We ran optB88-vdW//r2SCAN+rVV10 on the reaction O-H* + Hf(NMe2)4 → O-Hf(NMe2)3* + HNMe2 (Hf(NMe2)4 = tetrakis(dimethylamido)hafnium) at a full inhibitor layer of trimethoxy(propyl)silane (bound by Si(nPr)(OMe)3 + H* → SiC5H13O2* + CH4O; 1.6 per nm²) on a-Ta2O5 slab with 4.7 surface OH per nm² (1.27 nm² of surface per supercell) (remark: not checked against measurements; one patch of a glass that a learned potential made; other bonds change too; the slab has a lower form) and found that its transition-state energy (relative to the separated reactants) is -1.61 eV, its reaction energy (from the separated reactants to the adsorbed products) is -2.21 eV and its reaction energy (from the separated reactants to the separated products) is -1.91 eV. We ran CCSD(T)//ωB97X-D3(BJ) on the ionizing collision of an electron with a free PbH4 molecule producing PbH3 + H⁺ + 2e (remark: not checked against measurements) and found that its thermochemical threshold energy at 0 K is 16.45 eV. When the surface step TiF4* + H* ⟶ TiF3* + HF* on Al3Ti(110) terminated by Al is calculated with rev-vdW-DF2 (remark: this method missed its lab check; the saddle is only one stage's, and another may be higher; DFT didn't follow the whole path), the activation barrier from the separately adsorbed reactants is 2.33 eV. We ran r2SCAN+rVV10 on one Pb atom on free-standing pristine monolayer 1T-HfSe2 (where it lands) (remark: the spin state depends on the k-mesh) and found that its Hirshfeld moment of Pb is 0.04 μB and its net spin moment is 2 μB. We ran LDA on WS2 (3 ML, layer sequence AbA BcB AbA) (stacking order: bottom → top, anions: uppercase, doping: symmetric dual gate, carrier temperature: 300 K, geometry: fixed, step: top vacuum − bottom vacuum, each extrapolated to midway between the outermost atoms) (remark: the same calculation in r2SCAN+rVV10 missed its lab check) and found that its electrostatic potential step with 3×10¹³ holes per cm² is 0.0 mV, its electrostatic potential step with 1×10¹³ holes per cm² is 0.0 mV, its electrostatic potential step with 0.3×10¹³ holes per cm² is 0.0 mV, its electrostatic potential step with no carriers is 0.0 mV, its electrostatic potential step with 0.3×10¹³ electrons per cm² is 0.0 mV and its electrostatic potential step with 1×10¹³ electrons per cm² is 0.0 mV. We ran ωB97M-V//ωB97X-D3(BJ) on gas-phase fragmentation of the PH⁻ anion to P⁻ and atomic H (remark: not checked against measurements) and found that its dissociation energy at 0 K is 3.34 eV. When the reaction C11H19O2* + H* → Hthd at a full inhibitor layer of 2,2,6,6-tetramethyl-3,5-heptanedione (enol) (bound by Hthd + OH* → C11H19O2* + H2O; 1.8 per nm²) on a-Al2O3 slab with 7.2 surface OH per nm² (1.11 nm² of surface per supercell) is calculated with transition-state theory on rev-vdW-DF2//r2SCAN+rVV10 (remark: r2SCAN+rVV10 missed its lab check on layers' densities and losses; crowded by its periodic images; one patch of a glass that a learned potential made; the slab has a lower form), the Arrhenius activation energy of the forward reaction (250 °C) is 1.34 eV, the log10 of the rate constant of the forward reaction in s⁻¹ (250 °C) is 0.2 and the log10 of the reverse rate constant in s⁻¹ (250 °C) is 12.5. We ran PBE0-D3(BJ) on r2SCAN+rVV10 geometries on one H2O molecule in SiO2 in the amorphous state (most favorable site in one cell, center to nearest glass atom 2.82 Å before insertion, shortest contact after insertion 2.39 Å for H–O) (remark: not checked against measurements; a learned potential made the glass) and found that its solution energy (from the free gas, negative if bound) is -0.45 eV. When manganese at the coincidence-lattice interface of copper (111) with the (0001) face of β-phase Si3N4 (area per solute 0.50 nm², supercell with 9:1 surface cells, rotation angle 0°, in-plane strains in Si3N4 of -0.3% and -0.3%) is calculated with RPBE (remark: not checked against measurements; an idealized interface, with no sites tried inside the Si3N4), the segregation energy from a substitutional site in bulk Cu (negative if bound) (most stable site) is -0.47 eV. When MoO2Cl2 adsorbate on the clean (100) surface of copper (adsorbed as the whole molecule, 0.99 per square nanometre) is calculated with r2SCAN+rVV10 (remark: at best metastable, as a reacted form is lower in r2SCAN+rVV10), the shortest bond from adsorbate Mo to surface Cu is 2.55 Å, the shortest bond from adsorbate Cl to surface Cu is 2.33 Å, the shortest bond from adsorbate O to surface Cu is 1.99 Å, the largest change in Mo-Cl bond length on adsorption is 0.390 Å and the largest change in Mo-O bond length on adsorption is 0.108 Å. We ran r2SCAN+rVV10 on polar o-Hf0.5Zr0.5O2 with 6.25% of the cations replaced by Ga and 1.56% of the O sites left vacant as compensation (Hf15Zr15Ga2O63 SQS (one configuration), (001) film strained biaxially by -1%, collective polarization reversal, anions crossing the cation planes, Pbcm-mediated) and found that its mean travel of the anions relative to the cations is 0.736 Å and its effective charge of an anion over its travel is -1.99 e. We ran r²SCAN on an O atom (bonded to 1 In, 1 Ga and 2 Zn; 3.12 Å from the defect) at an O vacancy (charge +2; the missing O was bonded to 1 In and 2 Ga; nearest metals Ga at 1.9 Å, Ga at 2.2 Å, In at 2.3 Å, Zn at 2.8 Å and Zn at 2.9 Å) in InGaZnO4 in the amorphous state (remark: not checked against measurements; a learned potential made the glass; without the cell's charged background, about 0.2 eV higher per unit of positive charge; with the core hole its sign may differ) and found that its initial-state O 1s binding-energy shift (relative to its element's mean in the defect-free film) is 0.37 eV and its initial-state O 1s binding-energy shift (relative to the same atom without the defect) is -0.01 eV. When the reaction Hf(NMe2)4 → Hf(NMe2)3* + NMe2* (Hf(NMe2)4 = tetrakis(dimethylamido)hafnium) at a full inhibitor layer of butanethiol (bound by BuSH → C4H9S* + H*; 5.1 per nm²) on clean C54-TiSi2(001) surface (1.57 nm² of surface per supercell) is calculated with optB88-vdW//r2SCAN+rVV10 (remark: not checked against measurements; a surface atom is drawn up, over an unknown barrier; from a constrained structure, not a true saddle; includes a rearrangement of the surface; other bonds change too; the inhibitors move aside, over an unknown barrier; the slab has a lower form), the transition-state energy (relative to the separated reactants) is 2.65 eV, the activation barrier (from the adsorbed state) is 3.42 eV and the shift of the transition-state energy by the inhibitor (inhibited less uninhibited surface, each at its best site) is 5.35 eV. When one impact of a neutral 25 eV F atom on bare Mo(110) (incident along the normal, aimed at a point 0.1 Å from the highest Mo atom, on a line that passes 0.10 Å from Mo at the top and 1.47 Å from Mo 2.1 Å below the top, slab at 0 K) is calculated with r2SCAN molecular dynamics (remark: not checked against measurements; one trajectory, not a mean), the number of the slab's bonds left broken is 0.00. When the gas-phase reaction PdF2 → PdF + F is calculated with ωB97M(2)//PBE0-D3(BJ) (remark: not checked against measurements; spin-orbit coupling is treated only roughly; a ground state's spin is unsure), the bond dissociation enthalpy at 298 K is 291.0 kJ/mol. We ran scalar-relativistic LDA on an isolated neutral Pd–Te atom pair (lowest state found, head-on (180° c.m. scattering), c.m. energies) (remark: not checked against measurements) and found that its distance of closest approach (at 1000 eV) is 0.716 Å and its distance of closest approach (at 3000 eV) is 0.519 Å.